| Crystal | Space group | Functional | Result | experiment |
|---|---|---|---|---|
| TaMo2WCN3 | P3m1 | PET-OMat-S (machine-learned potential) | C44 215.0 GPa; ω_max(Γ) of the simulation cell 659.6 cm⁻¹; enthalpy of mixing ΔH_mix from the P3m1 end members TaMo3CN3 and TaW3CN3 -15.60 meV per atom | - |
| hexagonal RhCo | P-6m2 | PET-OMat-S (machine-learned potential) | C44 90.45 GPa | - |
| trigonal CdHgZnS3 | P3m1 | MACE-MPA-0 (machine-learned potential) | C44 15.08 GPa; isotropic Poisson ratio (VRH) 0.349; longitudinal acoustic velocity (polycrystalline average) 3.796 km/s; v_t (polycrystal) 1.829 km/s; Debye temperature from elastic wave velocities 210.8 K | - |
| tetragonal Ti5C2N3 | I4/mmm | PET-OMat-S (machine-learned potential) | C44 173.2 GPa | - |
| PbCdSe2 | R-3m | PBEsol | C44 30.37 GPa; isotropic Poisson ratio (VRH) 0.326; longitudinal acoustic velocity (polycrystalline average) 3.491 km/s; v_t (polycrystal) 1.774 km/s; Debye temperature from elastic wave velocities 202.2 K | - |
| cadmium tin diphosphide chalcopyrite | - | PBE | C44 39.10 GPa; isotropic Poisson ratio (VRH) 0.283; longitudinal acoustic velocity (polycrystalline average) 4.540 km/s; v_t (polycrystal) 2.495 km/s; Debye temperature from elastic wave velocities 278.9 K | Debye temperature = 264 K (chalcopyrite) |
| alpha-aluminium trifluoride | - | PET-MAD-S 1.6 (machine-learned potential) | C44 82.87 GPa; isotropic Poisson ratio (VRH) -0.010; longitudinal acoustic velocity (polycrystalline average) 6.339 km/s; v_t (polycrystal) 4.505 km/s; Debye temperature from elastic wave velocities 659.2 K | - |
| TaNbN2 | P-6 | MACE-MPA-0 (machine-learned potential) | C44 98.14 GPa; ω_max(Γ) of the simulation cell 556.3 cm⁻¹ | - |